Calculated properties

## Li3As [P63/mmc], (0001) surface, 3.9 Å film
DFT (r2SCAN) results
E_vac − E_VBM: 2.96 eV

## cobalt tin fluoride CoSnF₆ [R3̄], (101̄0) surface, film thickness 7.6 Å
HSE12 results
E_vac − E_VBM: 8.79 eV

## cadmium mercury selenide CdHg₂Se₃ [Cc], (010) surface, film thickness 6.5 Å
DFT (r2SCAN) results
E_vac − E_VBM: 5.54 eV

## lanthanum bismuth oxide LaBiO₃ [P2₁/c], (010) surface, film thickness 9.5 Å
hybrid DFT (HSE06) results
E_vac − E_VBM: 5.39 eV

## α-BaCu₂S₂, (001) surface, film thickness 15.3 Å
r2SCAN+D4 results
E_vac − E_VBM: 3.06 eV

## TeSe [P2₁2₁2₁], (001) surface, film thickness 11.2 Å
DFT-LDA results
E_vac − E_VBM: 4.87 eV

## titanium(IV) sulfide (TiS₂) [P6₃mc], 2D form, thickness of 2 layers
optPBE-vdW results
E_vac − E_VBM: 6.02 eV

## ordered MoSe₀.₅Te₁.₅ [P2/m], 2D form, thickness of 4 layers
DFT (r2SCAN) results
E_vac − E_VBM: 5.00 eV